First-principles data

Within ωB97M-V/SMD//B3LYP-D4, the intermediate in the aqueous oxidation of the Si-Si bond of Si(OH)2-Si on an edge of a ten-atom cage cut from silicon and capped with H, as on a (100) face (a cluster model of silicon) by H2SO5 (3 further explicit waters, etchant at 1 mol/L, its parts already together, multistep oxidation; at this point: adduct) is found to have a Wiberg bond index of the Si–Si bond to the leaving group of 0.92, an intrinsic atomic orbital partial charge on the central silicon atom of 1.05 e and a leaving Si atom charge (IAO) of -0.02 e. the second intermediate of Si–Si bond scission in SiH(SiH3)2–SiH3 (Si cluster model) by aqueous F⁻ (2 further explicit waters, etchant at 1 mol/L, associative path; at this point: with the bond broken and a new group on the center) was studied in ωB97M-V/SMD//B3LYP-D4, where its Wiberg bond index of the Si–Si bond to the leaving group equals 0.07, its intrinsic atomic orbital partial charge on the central silicon atom equals 0.69 e, its leaving Si atom charge (IAO) equals -0.21 e and its Si–F Wiberg index for the newly created bond equals 0.54. the first transition state in the aqueous cleavage of the Si-Si bond of SiH3-SiH3 (a cluster model of silicon) by F⁻ (2 further explicit waters, etchant at 1 mol/L, associative path; at this point: Si-F forms) was studied in ωB97M-V/SMD//B3LYP-D4, where its Wiberg bond index of the Si–Si bond to the leaving group equals 0.98, its intrinsic atomic orbital partial charge on the central silicon atom equals 0.52 e, its leaving Si atom charge (IAO) equals 0.34 e and its Wiberg index of the developing Si···F bond equals 0.22. the intermediate in the aqueous cleavage of the Si-Si bond of SiF3-Si(OH)3 (a cluster model of silicon) by water (3 further explicit waters, in pure water, associative path; at this point: adduct) was studied in ωB97M-V/SMD//B3LYP-D4, where its Wiberg bond index of the Si–Si bond to the leaving group equals 0.80, its intrinsic atomic orbital partial charge on the central silicon atom equals 1.55 e, its leaving Si atom charge (IAO) equals 1.44 e and its Si–O Wiberg index for the newly created bond equals 0.65. the intermediate in the aqueous oxidation of the Si-Si bond of SiH3-SiH3 (a cluster model of silicon) by HO2⁻ (2 further explicit waters, etchant at 1 mol/L, multistep oxidation; at this point: with the bond whole) was studied in ωB97M-V/SMD//B3LYP-D4, where its Wiberg bond index of the Si–Si bond to the leaving group equals 0.96, its intrinsic atomic orbital partial charge on the central silicon atom equals 0.31 e and its leaving Si atom charge (IAO) equals 0.54 e. Within ωB97M-V/SMD//B3LYP-D4, the first transition state in the aqueous oxidation of the Si-Si bond of Si(OH)2-Si on an edge of a ten-atom cage cut from silicon and capped with H, as on a (100) face (a cluster model of silicon) by H2O2 with HF (3 further explicit waters, etchant at 1 mol/L, its parts already together, multistep oxidation; at this point: Si-O forms and H transfer) is found to have a Wiberg bond index of the Si–Si bond to the leaving group of 0.89, an intrinsic atomic orbital partial charge on the central silicon atom of 1.08 e, a leaving Si atom charge (IAO) of -0.03 e and a Wiberg index of the developing Si···O bond of 0.35. the first transition state in the aqueous cleavage of the Si-Si bond of SiHF-Si on an edge of a ten-atom cage cut from silicon and capped with H, as on a (100) face (a cluster model of silicon) by HF2⁻ with NH4⁺ (3 further explicit waters, etchant at 1 mol/L, its parts already together, associative path; at this point: Si-F forms and H transfer) was studied in ωB97M-V/SMD//B3LYP-D4, where its Wiberg bond index of the Si–Si bond to the leaving group equals 0.96, its intrinsic atomic orbital partial charge on the central silicon atom equals 0.76 e, its leaving Si atom charge (IAO) equals 0.00 e and its Wiberg index of the developing Si···F bond equals 0.19. Within ωB97M-V/SMD//B3LYP-D4, TS3 of OH⁻ attack on the Si-Si bond of the silicon cluster model SiF3-SiH2SiH3 in aqueous solution (3 further explicit waters, etchant at 1 mol/L, associative path; at this point: Si-Si breaks) is found to have a Wiberg bond index of the Si–Si bond to the leaving group of 0.17, an intrinsic atomic orbital partial charge on the central silicon atom of 2.04 e and a leaving Si atom charge (IAO) of -0.34 e.